| compound | symmetry | method | shear modulus (Hill average) [GPa] | Young's modulus (Hill average) [GPa] | elastic constant C11 [GPa] | elastic constant C12 [GPa] | elastic constant C13 [GPa] | elastic constant C33 [GPa] |
|---|---|---|---|---|---|---|---|---|
| Ti2MoPd | P4/mmm | EAM (force field) | 56.43 | 151.2 | 209.0 | 130.9 | 141.5 | 177.4 |